LaIr$_{4}$B$_{4}$ in P4$_{2}$/n, tetragonal, $\mathrm{P_{B}}$, sublattice concentration 1/16 / SevenNet-0 (machine-learned potential) / substitution energy: -0.93 eV
Cu$_{4}$In$_{3}$Sn in Pmm2, orthorhombic, $\mathrm{Pb_{In}}$ (site 2 of 3), sublattice concentration 1/12 / OFR2 (remark: doubtful: it includes the strain energy of another functional's geometry) / substitution energy: 0.32 eV
RbK2Mn2F7 in I4/mmm, Fe substituting for Mn, 1 in 4 / r2SCAN (remark: not the ground state) / substitution energy: 1.61 eV
B27-TiB, $\mathrm{F_{B}}$, sublattice concentration 1/16 / PET-MAD-S 1.6 (machine-learned potential) / substitution energy: -0.96 eV
MgYAu2Zn2 in P-3m1, Cd substituting for Zn, 1 in 12 / PBEsol / substitution energy: 0.31 eV
Hf$_{5}$Mo$_{5}$Ge$_{6}$ in P321, trigonal, $\mathrm{Bi_{Ge}}$ (next to 2 Ge, 5 Hf and 4 Mo), sublattice concentration 1/12 / vdW-DF (remark: doubtful: it includes the strain energy of another functional's geometry) / substitution energy: 2.50 eV
Zn7Al in P-6m2, Hg substituting for Zn (site 3 of 3), 1 in 21 / r2SCAN / substitution energy: 0.15 eV
Ge$_{7}$C in Pm, monoclinic, $\mathrm{Ga_{Ge}}$ (site 3 of 7), sublattice concentration 1/28 / r2SCAN+rVV10 (remark: doubtful: it includes the strain energy of another functional's geometry) / substitution energy: -0.10 eV